Computed values

r²SCAN predicts that Dy₂O₄Sr [Pnma] has a volume of 14.6 Å³/atom.
r²SCAN gives Cd₅S₄Se [I4̄] a formation energy of -0.80 eV/atom.
r²SCAN predicts that AlGe₃Ni₄ [R3] has a spin polarisation of the current, negative for the minority spin of 0.00 %, a lowest plasma frequency of any direction of 2.59 eV, a highest plasma frequency of any direction of 3.19 eV, a resistivity times mean free path of 19.2 10⁻¹⁶ Ω m², a resistivity times mean free path, along the best axis of 17.6 10⁻¹⁶ Ω m² and a resistivity times mean free path, along the worst axis of 23.3 10⁻¹⁶ Ω m².
HSE06 predicts that CuAu-ordered AgInS₂ has a magnetic moment of 0.00 μB/atom.